Calculated properties

Calculations on aluminum cluster (n = 6) on a bare TiN(100) substrate (lowest-energy geometry found, no chemical reaction with the support) with RPBE (remark: the same calculation in r2SCAN+rVV10 missed its lab check; a larger cell may hold a lower, longer shape) yield a dissociation energy for loss of one atom as an isolated adatom of 0.87 eV.
With RPBE//rev-vdW-DF2, we obtain for the surface reaction RuF₅* + AlCl₂* ⟶ RuF₄* + AlCl₂F* on the Al-terminated RuAl(100) slab an Ea relative to separately adsorbed reactants of 0.72 eV.